compound & space group & system & functional & remark & result \\
\hline
Ti$_2$Ni$_2$Zn$_3$ & R$\bar{3}$m, no. 166 & Mn replacing Ni, 1 in 8 & PBEsol & - & density of states within about 0.4 eV of the Fermi energy 0.555 states/eV per atom \\
HfTiMnRh & P4mm, no. 99 & neutral Rh-on-Hf antisite, 32-atom cell & HISS & - & density of states within about 0.4 eV of the Fermi energy 0.315 states/eV per atom \\
CaPtSb & Pnma, no. 62 & Bi replacing Sb, 1 in 8 & HSEsol & - & density of states within about 0.4 eV of the Fermi energy 0.312 states/eV per atom \\
La$_6$GeAs$_3$S$_2$ & P$\bar{1}$, no. 2 & neutral interstitial S, 36-atom cell & r²SCAN & - & density of states within about 0.4 eV of the Fermi energy 0.266 states/eV per atom \\
Fe$_8$Al$_7$Pt & I4/mmm, no. 139 & close pair & HSE06 & - & density of states within about 0.4 eV of the Fermi energy 0.329 states/eV per atom; near-E$_F$ spin polarization -31.65 %; total spin moment per cell 39.72 μB; max. atomic spin moment m$_s$ 2.910 μB \\
Hf$_3$PdNi$_2$Al$_3$ & P$\bar{6}$2m, no. 189 & Co replacing Ni, 25% Co & r²SCAN & - & density of states within about 0.4 eV of the Fermi energy 0.404 states/eV per atom \\
Sc6Zn4CdSi & Cmmm & - & HSE06 & - & density of states within about 0.4 eV of the Fermi energy 0.490 states/eV per atom; alloy formation enthalpy from the Cmmm parent compounds Sc$_6$Zn$_5$Si and Sc$_6$Cd$_5$Si 8.481 meV per atom \\
Ni$_2$InTe & Pbcm, no. 57 & neutral Te monovacancy, 32-atom cell & LDA & - & density of states within about 0.4 eV of the Fermi energy 0.611 states/eV per atom \\
Mg$_3$InLa$_2$PtLi & Cm, no. 8 & - & r²SCAN & - & density of states within about 0.4 eV of the Fermi energy 0.598 states/eV per atom \\
Hf$_3$Zr$_3$CN$_5$ & Pmm2, no. 25 & As replacing N (site 3 of 5), 1 in 10 & HISS & - & density of states within about 0.4 eV of the Fermi energy 0.223 states/eV per atom \\
Pd7SnP2Te2 & I4/mmm & S substituting for P, 12.5% S & r²SCAN & - & density of states within about 0.4 eV of the Fermi energy 0.393 states/eV per atom \\
Ba4Mn3NiAs4N2 & P1 & - & r²SCAN & doubtful & density of states within about 0.4 eV of the Fermi energy 0.306 states/eV per atom; near-E$_F$ spin polarization 93.30 %; max. atomic spin moment m$_s$ 3.599 μB \\
Sr$_2$Ni$_4$Ga$_3$Sn & C222, no. 21 & Zn replacing Ni (site 2 of 3), 1 in 12 & MS-B86bl & - & density of states within about 0.4 eV of the Fermi energy 0.583 states/eV per atom \\
PbPdO$_2$ & Imma, no. 74 & neutral Pb-on-Pd antisite, 32-atom cell & HSE06 & doubtful: the average over energy may be far from the value at the Fermi level itself, and can even change the other way & density of states within about 0.4 eV of the Fermi energy 0.004 states/eV per atom \\
PtTe$_2$ & P$\bar{3}$m1, no. 164 & Al replacing Pt, 1 in 9 & PBEsol & doubtful: it relaxed to a cell whose proportions differ from the given one's by over 8% & density of states within about 0.4 eV of the Fermi energy 0.376 states/eV per atom \\
B$_6$C & R$\bar{3}$m, no. 166 & Ga replacing C, 25% Ga & PBEsol+D3 & doubtful: the average over energy may be far from the value at the Fermi level itself, and can even change the other way & density of states within about 0.4 eV of the Fermi energy 0.148 states/eV per atom \\